## HgZnTe2 [I-42d], (110) surface, 13.4 Å film
PBEsol+U results
remark: doubtful: it includes the strain energy of another functional's geometry
surface energy: 0.3 J/m²

## RbMgCrF6 [P312], (11-20) slab, t_film = 5.2 Å
GGA-PBEsol results
surface energy: 0.6 J/m²

## ordered Hf0.5Ti0.5N [P6_3/mmc], (11-20) slab, t_film = 7.7 Å
HSE06 hybrid DFT results
remark: doubtful: it includes the strain energy of another functional's geometry
surface energy: 2.7 J/m²

## MgAg2SiSSe3 [Cm], (010) surface, 4.1 Å film
SevenNet-0+D3(BJ) (machine-learned potential) results
surface energy: 0.6 J/m²

## Zr2Co2Al [Immm], (010) surface, 15.6 Å film
r2SCAN+rVV10 results
surface energy: 2.4 J/m²

## CaLaCuTe3 [P21/m], (010) surface, 4.3 Å film
HSE06 hybrid DFT results
surface energy: 0.4 J/m²

## SrPdAgSi2 [I-4m2], (100) surface, 6.5 Å film
GGA-PBEsol results
surface energy: 1.1 J/m²

## Sc2HfIn [P4/mmm], (110) surface, 6.9 Å film
r2SCAN meta-GGA results
surface energy: 1.3 J/m²